Calculated properties

the (11-20) ordered Hg0.2Zn0.8Se0.2Te0.8 surface (space group R3m) (6.4 Å thick film) was studied in hybrid DFT (HSE06), where its ionization potential equals 5.8 eV.
the (10-10) GdAgSi surface (space group P-62m) (12.1 Å thick film) was studied in HSEsol, where its calculated E_g equals 0.0 eV.
Within HSE12s, the (110) surface of Ba2AuCu (space group Fm-3m) (11.0 Å film) is found to have a vacuum work function of 2.3 eV.
Pt2PdSe6 (space group P-31m) was studied in r²SCAN+D3(BJ), where its average DOS within approximately ±0.4 eV of the Fermi level equals 0.261 states/eV per atom.